Compound	Symmetry	Method	Result
CsNaMnCl4Br2	No. 119	PBEsol+U	maximum spin magnetic moment on a single atom 3.571 Bohr magnetons
Ti3NbFe2	No. 123	HSE	DOS near E_F (about ±0.2 eV) 0.365 states/eV per atom; Voigt–Reuss–Hill shear modulus 105.1 GPa; Hill Young's modulus E_H 264.7 GPa; elastic constant C11 375.6 GPa; elastic constant C12 80.72 GPa; elastic constant C13 108.8 GPa